Computed values

compound  symmetry  system  theory  result  experiment
NbVN₂  P6̄m2, hexagonal  -  DFT-PBEsol  crystallographic density D_x 7.464 g/cm^3; mean NN distance 2.110 angstrom  -
ScPb₂SbO₆  P4/mmm, tetragonal  P4/mmm site ordering, fraction of unlike pairs = 67%  DFT-r2SCAN  crystallographic density D_x 8.404 g/cm^3; mean NN distance 2.157 angstrom  -
Ni₂Pd₂Si₃Ge  Pm, monoclinic  -  DFT-PBE  crystallographic density D_x 7.171 g/cm^3; mean NN distance 2.375 angstrom; length of lattice vector a 5.468 angstrom; unit-cell parameter b 3.447 angstrom; lattice constant c 5.984 angstrom; interaxial angle β in the conventional cell 90.08 deg  -
Cu₃GeO₄  Cm, monoclinic  -  rev-vdW-DF2  crystallographic density D_x 6.087 g/cm^3; mean NN distance 1.936 angstrom; length of lattice vector a 5.370 angstrom; unit-cell parameter b 3.916 angstrom; lattice constant c 8.892 angstrom; interaxial angle β in the conventional cell 107.3 deg  -
LaLuAl₂O₆  P3̄m1, trigonal  -  DFT-PBE  crystallographic density D_x 6.142 g/cm^3; mean NN distance 1.952 angstrom; length of lattice vector a 3.559 angstrom; lattice constant c 11.43 angstrom; average distance from the La site to its 6 nearest neighbors 2.369 angstrom  -
MoWS₂Se₂  P3m1, trigonal  -  PBE+D3(BJ)  crystallographic density D_x 7.489 g/cm^3; mean NN distance 2.448 angstrom; length of lattice vector a 3.214 angstrom; lattice constant c 12.44 angstrom; average distance from the W site to its 6 nearest neighbors 2.472 angstrom  -
YPt₂Si₂  I4/mmm, tetragonal  -  DFT-PBEsol  crystallographic density D_x 10.59 g/cm^3; mean NN distance 2.530 angstrom; length of lattice vector a 4.122 angstrom; lattice constant c 9.880 angstrom; average distance from the Y site to its 16 nearest neighbors 3.176 angstrom  -
AgBiO2  C2/c  -  DFT-PBE  crystallographic density D_x 8.805 g/cm^3; mean NN distance 2.240 angstrom; length of lattice vector a 6.953 angstrom; unit-cell parameter b 6.796 angstrom; lattice constant c 6.110 angstrom; interaxial angle β in the conventional cell 114.3 deg  -
PbSi₂C₂Sn  P3m1, trigonal  -  DFT-PBEsol  crystallographic density D_x 6.503 g/cm^3; mean NN distance 2.096 angstrom; length of lattice vector a 3.248 angstrom; lattice constant c 11.35 angstrom; average distance from the Pb site to its 3 nearest neighbors 3.178 angstrom  -
WC-type vanadium(IV) carbide  -  -  DFT (LDA)  crystallographic density D_x 5.934 g/cm^3; mean NN distance 2.076 angstrom; length of lattice vector a 2.780 angstrom; lattice constant c 2.631 angstrom; shortest V–X distance (X any atom) 2.076 angstrom  VC (Fm-3m): density = 5.77 g/cm³ (specific gravity)
BaS (barium monosulfide)  P6₃/mmc, hexagonal  from an initial WZ structure  DFT-PBE  crystallographic density D_x 3.488 g/cm^3; mean NN distance 3.114 angstrom; length of lattice vector a 5.394 angstrom; lattice constant c 6.401 angstrom; shortest Ba–X distance (X any atom) 3.114 angstrom  BaS (phase not stated): density = 4.25 g/cm³ (cubic)
Cs₆S₂ICl  P6̄m2, hexagonal  -  DFT-r2SCAN  crystallographic density D_x 3.287 g/cm^3; mean NN distance 3.440 angstrom; length of lattice vector a 8.338 angstrom; lattice constant c 8.593 angstrom; average distance from the S site to its 6 nearest neighbors 3.258 angstrom  -
Cr (elemental chromium)  Im3̄m, cubic  -  DFT-PBEsol  crystallographic density D_x 7.771 g/cm^3; mean NN distance 2.435 angstrom; length of lattice vector a 2.811 angstrom; average distance from the Cr site to its 8 nearest neighbors 2.435 angstrom  density = 7.2 g/cm³ (bcc), a = 2.88 Å
KNbO3  Amm2  -  DFT-PBEsol  crystallographic density D_x 4.661 g/cm^3; length of lattice vector a 3.963 angstrom; unit-cell parameter b 5.681 angstrom; lattice constant c 5.697 angstrom  density = 4.617 g/cm³ (orthorhombic), a = 4.007 Å (perovskite, on the paper's own axes)
BaPbLaPO₆  F4̄3m, cubic  +3% (001) biaxial strain  DFT-PBEsol  crystallographic density D_x 7.234 g/cm^3; mean NN distance 2.033 angstrom; shortest P nearest-neighbour distance 1.701 angstrom; longest P bond length in the first coordination shell 1.778 angstrom; ε_zz (z normal to the (001) plane) -1.898 %  -
BeCd₄Zn₃Se₈  Pm, monoclinic  -  DFT (LDA)  crystallographic density D_x 5.691 g/cm^3; mean NN distance 2.409 angstrom; length of lattice vector a 7.028 angstrom; unit-cell parameter b 4.017 angstrom; lattice constant c 13.30 angstrom; interaxial angle β in the conventional cell 90.43 deg  -
NaGeI₃  P2₁/m, monoclinic  -  DFT-PBE  crystallographic density D_x 3.789 g/cm^3; mean NN distance 2.866 angstrom; length of lattice vector a 6.671 angstrom; unit-cell parameter b 8.596 angstrom; lattice constant c 7.941 angstrom; interaxial angle β in the conventional cell 113.5 deg  -
Mg₆S₅Se  P3m1, trigonal  -  DFT-PBEsol  crystallographic density D_x 2.307 g/cm^3; mean NN distance 2.454 angstrom; length of lattice vector a 4.036 angstrom; lattice constant c 19.65 angstrom; average distance from the Mg site to its 4 nearest neighbors 2.467 angstrom  -
PbSc₂ZrO₆  P4/mmm, tetragonal  -  DFT-PBEsol  crystallographic density D_x 6.469 g/cm^3; mean NN distance 2.126 angstrom; length of lattice vector a 3.899 angstrom; lattice constant c 8.176 angstrom; average distance from the Pb site to its 4 nearest neighbors 2.757 angstrom  -
GdGaAl₂O₆  Cm, monoclinic  -  DFT-PBEsol  crystallographic density D_x 5.403 g/cm^3; mean NN distance 1.843 angstrom; length of lattice vector a 12.53 angstrom; unit-cell parameter b 3.175 angstrom; lattice constant c 5.923 angstrom; interaxial angle β in the conventional cell 100.4 deg  -
YScIn₂N₄  R3̄m, rhombohedral  R3̄m site ordering, fraction of unlike pairs = 0%  DFT-PBEsol  crystallographic density D_x 6.885 g/cm^3; mean NN distance 2.320 angstrom; length of lattice vector a 3.314 angstrom; lattice constant c 63.81 angstrom  -
InBiS  P3m1, trigonal  -  DFT-PBEsol  crystallographic density D_x 8.014 g/cm^3; mean NN distance 2.861 angstrom; length of lattice vector a 3.651 angstrom; lattice constant c 25.56 angstrom; average distance from the S site to its 6 nearest neighbors 2.872 angstrom  -
Pb₂ZrNbO₆  P4/mmm, tetragonal  -  DFT-PBE  crystallographic density D_x 8.145 g/cm^3; mean NN distance 2.223 angstrom; length of lattice vector a 4.136 angstrom; lattice constant c 8.278 angstrom; average distance from the Pb site to its 12 nearest neighbors 2.925 angstrom  -
ScIr₆AsP₃  P6̄, hexagonal  -  DFT-PBE  crystallographic density D_x 13.53 g/cm^3; mean NN distance 2.336 angstrom; length of lattice vector a 7.091 angstrom; lattice constant c 3.851 angstrom; avg. 1NN shell distance (Ir site) 2.694 angstrom  -